Within r²SCAN+rVV10, ordered Sr0.25Ca0.75Se (P4/mmm) is found to have an n-type DOS effective mass of 0.93 m₀, an effective density of states for electrons at room temperature of 2.3e+19 cm^-3, a ΔE to next CB of 0.00 eV, a hole effective mass m_h* of 0.77 m₀, a valence-band density-of-states effective mass of 1.4 m₀ and an effective valence band density of states (300 K) of 4.2e+19 cm^-3.